Calculated properties

trigonal C5Ge2Si5 (P3m1), neutral silicon self-interstitial (Si_i), supercell of 48 atoms by GFN1-xTB (tight binding) => density of states within about 0.4 eV of the Fermi level 0.127 states/eV per atom